Computed values

WC run on Ti3SnN [Cmcm], neutral missing Sn atom, 30-atom cell finished: N(E) within ~0.4 eV of EF = 0.721 states/eV per atom
r²SCAN+SOC run on Au5SiSb [P4/mmm], Ga substituting for Au (12-fold site), 1 in 20 finished: N(E) within ~0.4 eV of EF = 0.303 states/eV per atom
r²SCAN+SOC run on NbRu2Ni [P4/mmm], Hf on the Nb site, 1 in 8 finished: N(E) within ~0.4 eV of EF = 0.801 states/eV per atom
DFT-r2SCAN run on HfAuAl [P63/mmc], neutral interstitial Au, 36-atom cell finished: N(E) within ~0.4 eV of EF = 0.516 states/eV per atom
TM run on YPt6Ga [P4/mmm], Sn on the Ga site, 1 in 4 finished: N(E) within ~0.4 eV of EF = 0.580 states/eV per atom
DFT-r2SCAN run on La2Rh3NiAs4 [P-4m2], Ge substituting for As (site 3 of 3), 25% Ge finished: N(E) within ~0.4 eV of EF = 0.613 states/eV per atom
DFT-r2SCAN run on Sr2CuO2ClI [I4mm], neutral Cu on the Sr site (site 2 of 2), 35-atom cell finished: N(E) within ~0.4 eV of EF = 0.187 states/eV per atom
AM05 run on cubic Laves phase TiCr2 finished: N(E) within ~0.4 eV of EF = 0.690 states/eV per atom
DFT-PBEsol run on ThCo2P2 [P4/nmm] finished: N(E) within ~0.4 eV of EF = 0.412 states/eV per atom, spin polarization near the Fermi level = 5.00 %, largest local spin magnetic moment μ_spin = 0.646 Bohr magnetons
DFT-PBEsol run on GeSi6C [Pmm2], As on the Si site (site 1 of 6), 1 in 48 finished: N(E) within ~0.4 eV of EF = 0.122 states/eV per atom
HSE12 run on VW2Si6 [I4/mmm] finished: N(E) within ~0.4 eV of EF = 0.187 states/eV per atom
TM run on HfZr5NbN7 [R3m] finished: N(E) within ~0.4 eV of EF = 0.340 states/eV per atom
SOGGA11 run on Ag4Cu2Al7In [Pm], close pair finished: N(E) within ~0.4 eV of EF = 0.346 states/eV per atom
DFT-HSE06 run on Fe5Si3 [P63/mcm] finished: N(E) within ~0.4 eV of EF = 0.263 states/eV per atom, spin polarization near the Fermi level = -24.40 %, largest local spin magnetic moment μ_spin = 2.638 Bohr magnetons [measured: ordered moment 1.05 μB (D8_8 (Mn5Si3 type), for Fe, 0 K, 4d site)]
DFT-PBEsol run on Fe6CoNi3 [P4mm], Ag on the Fe site (site 1 of 6), 8.33% Ag (remark: doubtful: it relaxed to a cell whose proportions differ from the given one's by over 8%) finished: N(E) within ~0.4 eV of EF = 1.057 states/eV per atom, spin polarization near the Fermi level = -28.65 %, total magnetic moment per cell = 34.57 Bohr magnetons, largest local spin magnetic moment μ_spin = 2.724 Bohr magnetons
TASK run on Y5ScGa2O2 [Amm2] finished: N(E) within ~0.4 eV of EF = 0.559 states/eV per atom
DFT-PBEsol run on La3CoC4 [P-1] finished: N(E) within ~0.4 eV of EF = 0.333 states/eV per atom
DFT-HSE06 run on BaLaTe2 [R3m], neutral missing Ba atom, 28-atom cell finished: N(E) within ~0.4 eV of EF = 0.437 states/eV per atom
r²SCAN+rVV10 run on Ti3Si2 [P4/mbm], Mn on the Ti site (4-fold site), 1 in 18 finished: N(E) within ~0.4 eV of EF = 0.703 states/eV per atom, spin polarization near the Fermi level = 2.26 %, total magnetic moment per cell = 2.13 Bohr magnetons, largest local spin magnetic moment μ_spin = 3.567 Bohr magnetons
HSE12s run on Ti2PdZn [F-43m] finished: N(E) within ~0.4 eV of EF = 0.639 states/eV per atom, spin polarization near the Fermi level = 10.19 %, largest local spin magnetic moment μ_spin = 1.462 Bohr magnetons
r²SCAN+SOC run on HfZr4MoN6 [Pm] finished: N(E) within ~0.4 eV of EF = 0.380 states/eV per atom
DFT-r2SCAN run on L12 VIr3, Au on the Ir site, 1 in 24 finished: N(E) within ~0.4 eV of EF = 0.660 states/eV per atom
DFT-PBEsol run on In [P63/m], Pb substituting for In (8-fold site), 1 in 24 (remark: doubtful) finished: N(E) within ~0.4 eV of EF = 0.473 states/eV per atom
DFT-r2SCAN run on CaPtGe [P31m], As on the Ge site, 1 in 9 finished: N(E) within ~0.4 eV of EF = 0.404 states/eV per atom